First-principles data

Crystal & System & Functional & Remark & ⁶⁷Zn NQCC (C_Q) [MHz] \\
\hline
reduced-density amorphous InGaZnO4 (ρ = 4.75 g cm⁻³) & Zn atom (bonded to 4 O; 3.53 Å from the defect) at an O vacancy holding two H (charge +2; as one H on metal and a hydroxyl; the missing O was bonded to 1 In, 1 Ga and 1 Zn; nearest metals Ga at 1.8 Å, In at 2.1 Å, Zn at 2.6 Å, Ga at 3.1 Å and Zn at 3.8 Å) & LAK on r2SCAN geometries & such values missed their lab check; a learned potential made the glass & 28.2 \\